First-principles data

Compound	Symmetry	System	Method	Poynting-vector walk-off ρ (optimal PM direction, λ = 2090 nm) [degrees]	Birefringence at a wavelength of 2090 nm	min. phase-matched λ_2ω [nm]
K2BaI4	I-42d	wavelength: 2090	crystal optics for second-harmonic generation (r2SCAN+rVV10's bands, shifted to HSE06's gap)	0.4	0.015	930